{"compound": "PtSi3P4", "space_group": "I-42m", "method": "DFT-r2SCAN", "bulk modulus [GPa]": 115}
{"compound": "TlAgZn2As2Se4S2", "space_group": "I222", "method": "DFT-r2SCAN", "bulk modulus [GPa]": 32}